DFT results

At the PBEsol level, WS2O (space group Cmme, no. 67) (remark: doubtful: the cell and its end members may not have kept one structure) shows an alloy formation enthalpy from the P4/nmm parent compounds WO3 and WS3 of -4.022 meV per atom.